formula	theory	remark	activation energy E_a (reference: reactants adsorbed separately) [eV]
MoO(C2H5)Cl2 + H → MoOCl2 + C2H6 reaction with all species adsorbed on Mo(110)	r2SCAN+rVV10//rev-vdW-DF2	the same calculation in rev-vdW-DF2 missed its lab check; the saddle is only one stage's, and another may be higher; DFT didn't follow the whole path	1.51